Simulation summary

HSE06 + spin-orbit coupling predicts that GaN/In0.1875Al0.4375Ga0.375N on GaN(10−10) has a band offset CBM(In0.1875Al0.4375Ga0.375N) − CBM(GaN) of -0.0466 eV, a calculated band gap Eg of GaN of 3.22 eV and a calculated band gap Eg of In0.1875Al0.4375Ga0.375N of 3.28 eV.
HSE06 + spin-orbit coupling predicts that the junction between ZnCdSe (Zn fraction 0.375) and Zn0.25Cd0.1875Mg0.5625Se (substrate: InP(001)) has a band offset CBM(Zn0.25Cd0.1875Mg0.5625Se) − CBM(Zn0.375Cd0.625Se) of 0.618 eV, a band offset VBM(Zn0.375Cd0.625Se) − VBM(Zn0.25Cd0.1875Mg0.5625Se) of 0.462 eV, a calculated band gap Eg of Zn0.375Cd0.625Se of 1.62 eV and a calculated band gap Eg of Zn0.25Cd0.1875Mg0.5625Se of 2.70 eV.